DFT results

In2Ag (No. 12); DFT (LDA); calculated bandgap energy 0.00 eV; vs experimental value: In2Ag (C16, I4/mcm): band gap = 0 eV (a metal, no gap)
TiPbLi2Se4 (No. 25); DFT-PBE; calculated bandgap energy 0.00 eV
wurtzite AlSb (No. 186), +2.4% (0001) biaxial strain, out-of-plane dimension fixed; GW (G0W0 from PBE); calculated bandgap energy 1.14 eV; vs experimental value: unstrained AlSb (F-43m): band gap = 1.6 eV (300 K)
CsI (Fm-3m); hybrid DFT (HSE06); calculated bandgap energy 4.98 eV; vs experimental value: CsI (CsCl type, Pm-3m): band gap = 6.1 eV (mostly low-temperature values)